BaPd2P (space group I41/amd, #141), neutral interstitial O atom, 32-atom cell / PBEsol / DOS within ~0.4 eV of E_F 0.355 states/eV per atom